Calculated properties

| Compound | Case | Method | Isotropic ¹³C hyperfine coupling a [MHz] | Axial ¹³C hyperfine coupling b (A∥ = a + 2b) [MHz] | Net spin on the atom (in its Voronoi cell) [electrons] |
|---|---|---|---|---|---|
| diamond (carbon) | Ge–vacancy pair (V_C–Ge_C), charge -1, spin 1/2, about C2h symmetry, nucleus: C with 4 C at 1.52 to 1.56 Å, 1.52 Å from the atom with the most spin, mean of 4 alike | DD-PBE0 on HSE06 geometries | -6.66 | 1.56 | 0.006 |